rev-vdW-DF2 run on OH-terminated α-cristobalite SiO2(101) with 4.9 single Si-OH groups per nm², band of the O-H stretch of OH bonded to Hf and Si (one mode per cell) at the reacting site after the step Hf-O-H* + SiCl4 → Hf-O-SiCl3* + HCl (earlier: HfCl4 binds at O-H and loses Cl as HCl, then H2O replaces the grafted group's Cl with OH, releasing HCl (three times)), 1.6 nm² cell (remark: the product may have lower forms) finished: average length of the stretching bonds = 0.979 angstrom
rev-vdW-DF2 run on otherwise H-terminated Si(110), band of the antisymmetric Ge-H stretch of GeH3 bonded to Si (one mode per cell) at the reacting site before the step GeH3* → GeH* + H2(g) (at two bonded surface atoms (Si-GeH3 and Si-H)), 1.3 nm² cell finished: average length of the stretching bonds = 1.545 angstrom
r2SCAN+rVV10 run on β-Si3N4(0001) with 6.0 NH2 and 6.0 NH per nm², band of the antisymmetric N-H stretch of hydrogen-bonded NH2 bonded to two Si (one mode per cell) at the reacting site after the step N-MoCl4* + NH3 → N-MoCl3(NH2)* + HCl (earlier: MoCl5 binds at N-H and loses Cl as HCl; one surface proton had also moved), 1.5 nm² cell (remark: the product may have lower forms) finished: average length of the stretching bonds = 1.049 angstrom, bond-parallel Cartesian force constant k_∥ between the two bonded atoms = 28.4 eV/Å², H···N hydrogen bond distance = 1.95 angstrom